Computed values

Ca2Ti3O8 (C2/m) by DFT (r2SCAN) (remark: without LO-TO splitting) -> highest Γ-point phonon frequency 698 cm⁻¹
trigonal Ta2Ca4O9 (P-3c1) by hybrid DFT (HSE06) (remark: without LO-TO splitting) -> highest Γ-point phonon frequency 787 cm⁻¹
Zn3MoN4 (Pmn21) by DFT (r2SCAN) (remark: without LO-TO splitting) -> highest Γ-point phonon frequency 848 cm⁻¹
orthorhombic Cd3Se2S (Cmc21) by DFT (r2SCAN) (remark: without LO-TO splitting) -> highest Γ-point phonon frequency 273 cm⁻¹